Task: estimate the HSE06 on r2SCAN geometries result for a Ga atom (bonded to 4 O; 3.92 Å from the defect) at an O vacancy with one H 3.9 Å away (charge +1; as H on metal; the missing O was bonded to 3 Ga; the metals nearest to the vacant site are Ga at 1.8 Å, Ga at 2.1 Å, Ga at 2.4 Å, Ga at 2.9 Å and Ga at 3.2 Å) in amorphous Ga-Zn oxide (Ga:Zn = 5:1) (remark: such values missed their lab check; a learned potential made the glass).
Answer: ⁷¹Ga quadrupole coupling constant (C_Q) -20.5 MHz

Q: What does LAK on r2SCAN geometries give for an O atom (bonded to 2 In, 1 Ga and 1 Zn; 3.16 Å from the defect) at an O vacancy (charge +2; the missing O was bonded to 2 In, 1 Ga and 1 Zn; nearest metals In at 2.1 Å, Zn at 2.3 Å, Ga at 2.5 Å, In at 2.7 Å and In at 3.4 Å) in amorphous 4:2:3 indium-gallium-zinc oxide (remark: such values missed their lab check; a learned potential made the glass)?
A: The oxygen-17 quadrupolar coupling C_Q is 3.27 MHz.

Q: What does HSE give for interstitial Fe in zinc-blende GaAs [F-43m] (charge +2, spin 2, about C3v symmetry, nucleus: Ga with 4 As at 2.43 to 2.54 Å and 1 Fe at 2.86 Å, 2.86 Å from the atom with the most spin, mean of 3 alike) (remark: the isotropic part lacks core polarization)?
A: The smallest-magnitude principal value of the ⁶⁹Ga hyperfine tensor is -0.44 MHz, the middle principal value of A(⁶⁹Ga) by magnitude is 0.64 MHz and the gallium-69 hyperfine parameter along the principal axis of strongest coupling is 6.80 MHz.

Task: estimate the ωB97X-D3(BJ) result for a reaction intermediate of RuF5(g) + Si2Cl6(g) → Ru(SiCl3)F4(g) + SiCl3F(g) (quartet state, no reacting bonds besides the old Ru-F and the new Si-F).
Answer: d(Si–F) for the bond formed by the reaction 1.63 angstrom and Si-F MBO (bond formed on reaction) 0.91

Task: estimate the DFT-LDA result for wurtzite ZnO with Sc on 8.33% of the cation sites and compensating vacancies on 4.17% of the cation sites (stress-free, one quasi-random Zn42Sc4O48 cell) (remark: not checked against measurements; functionals disagree widely).
Answer: piezoelectric coupling coefficient k$_{t}$^2 15.3 %

Q: What does r2SCAN+rVV10 give for I-covered Nb(110) at a coverage of 1.1 I atoms/nm², starting from the clean surface (in-plane supercell area: 0.92 nm2) (remark: this method missed its lab check on level shifts)?
A: The work function is 4.42 eV and the ΔΦ relative to the unmodified surface is -0.27 eV.

Q: What does optB88-vdW//rev-vdW-DF2 give for the reaction Al(CH3CH(CH2)CH3)3* → Al(CH3CH(CH2)CH3)2* + CH3CH(CH2)CH3* on Al-terminated θ-CuAl2(001) precovered with 1.6 hfac per nm² (1.83 nm² cell, hfac: hexafluoroacetylacetonate) (remark: the same calculation in rev-vdW-DF2 missed its lab check on clean surfaces' barriers; the barrier may be far too high, as the top wasn't joined to the reactant; no saddle, as the path falls straight to the products)?
A: The apparent barrier along the proposed path, referenced to the gas-phase reactant is -0.82 eV.

Q: What does PBEsol on rescaled r2SCAN geometries give for a suspended 1.34 nm diameter [100]-oriented nanowire of tetragonal Os$_{2}$Al$_{3}$ [I4/mmm, tetragonal] (32 atoms/cell, cell formula Al$_{19}$Os$_{13}$) (remark: functionals differ widely on its moments; its moments gain little, and may vanish with more k-points)?
A: The maximum magnetic moment per atomic site is 0.00 Bohr magnetons.

Q: What does transition-state theory on rev-vdW-DF2//r2SCAN+rVV10 give for the reaction O-SiH2(NEt2)* + H2O → O-SiH2(OH)* + HNEt2 (co-reactant's ligand exchange; following O-H* + SiH2(NEt2)2 → O-SiH2(NEt2)* + HNEt2; the grafted Si is bonded to one O of the surface) on hydroxylated α-Al$_{2}$O$_{3}$ (0001) with a bridging OH density of 15.3 nm⁻² (computational cell spanning 1.37 nm^2) (remark: r2SCAN+rVV10 missed its lab check on barriers; a higher saddle may lie on the way)?
A: The log10 of the rate constant (s⁻¹) for reaction from the adsorbed state at 300 °C is -2.8 and the log10 of the rate constant (s⁻¹) for reaction from the adsorbed state at 400 °C is -0.6.

Task: estimate the r²SCAN result for an O atom (bonded to 2 Ga and 1 Zn; to 1 In, 2 Ga and 1 Zn without the defect; 3.04 Å from the defect) at interstitial H (charge +1; as a hydroxyl; nearest metals Zn at 2.2 Å, Zn at 2.4 Å, In at 2.6 Å, Zn at 2.6 Å and Ga at 2.9 Å) in amorphous 1:3:2 indium-gallium-zinc oxide (remark: such values missed their lab check; a learned potential made the glass).
Answer: oxygen-17 quadrupolar coupling C_Q 3.83 MHz and electric field gradient asymmetry parameter 0.41

Q: What does r²SCAN give for cadmium substituting for niobium (Cd$_{Nb}$) in ferroelectric LiNbO$_{3}$ [R3c, rhombohedral]?
A: The cadmium Bader net charge at a total defect charge of +3 is 1.39 e, the cadmium Bader net charge at a total defect charge of +2 is 1.40 e, the cadmium Bader net charge at a total defect charge of +1 is 1.37 e and the cadmium Bader net charge at a total defect charge of -3 is 1.37 e.

Q: What does r2SCAN+rVV10 give for the reaction GaMe3 → GaMe2* + Me* (dissociative adsorption) on bare siloxane-terminated α-quartz SiO$_{2}$(0001) (computational cell spanning 1.44 nm^2) (remark: not checked against measurements; another bond may react more easily; may be largely strain)?
A: The product energy relative to the isolated reactants is 2.24 eV.

Q: What does ωB97X-D3(BJ) give for the reactant complex (RC) of the protolysis Zr(OH)F$_{3}$(g) + H$_{2}$O(g) → Zr(OH)$_{2}$F$_{2}$(g) + HF(g) (in the singlet electronic state)?
A: The Zr-F bond length (bond that breaks during the reaction) is 1.94 angstrom, the Mayer bond order for the zirconium–fluorine bond that undergoes cleavage in the reaction is 0.82, the H-O bond length (bond that breaks during the reaction) is 0.97 angstrom, the Mayer bond order for the hydrogen–oxygen bond that undergoes cleavage in the reaction is 0.96, the d(Zr–O) for the bond formed by the reaction is 2.41 angstrom and the Zr-O MBO (bond formed on reaction) is 0.26.

Q: What does r2SCAN on HSE06 geometries give for Si on Hf's site next to W on Hf's site in monoclinic HfO2 [P21/c] (charge -2, spin 1, about C1 symmetry, nucleus: O with 1 Si at 1.70 Å and 2 Hf at 2.13 to 2.15 Å, 4.6 Å from the atom with the most spin) (remark: may be spin-contaminated)?
A: The ¹⁷O quadrupole coupling constant is 2.48 MHz and the spin-up minus spin-down electron count in the atom's Voronoi cell is -0.045 electrons.

Task: estimate the r2SCAN+rVV10 result for polar Pca2₁ HfO$_{2}$ with cation-site fractions of 6.25% Ba and 12.5% Nb (zero stress, one Hf$_{26}$Nb$_{4}$Ba$_{2}$O$_{64}$ special quasirandom structure (SQS)).
Answer: mean strain-clamped static permittivity, electronic plus ionic 25.0, κ along the long axis a (static, fixed strain) 22.4, κ along b (static, fixed strain) 27.3 and ε$_{c}$ at fixed strain (static, polar axis) 25.2

Task: estimate the HSE result for Al on Ga's site next to Mg on Ga's site in β-Ga2O3 [C2/m] (charge 0, spin 1/2, on the Ga site with 6 O at a mean 2.00 Å and the Ga site with 6 O at a mean 2.00 Å, about C1 symmetry, nucleus: O with 2 Ga at 1.81 to 1.82 Å and 1 Mg at 1.97 Å, 2.88 Å from the atom with the most spin).
Answer: ¹⁷O isotropic hyperfine coupling constant -4.42 MHz, axial component of the ¹⁷O hyperfine tensor, (A∥ − A$_{iso}$)/2 -4.84 MHz, ¹⁷O quadrupole coupling constant 5.48 MHz, asymmetry parameter η 0.61, spin-up minus spin-down electron count in the atom's Voronoi cell 0.026 electrons and atomic s spin population ρ$_{s}$ (PAW sphere) 0.001 electrons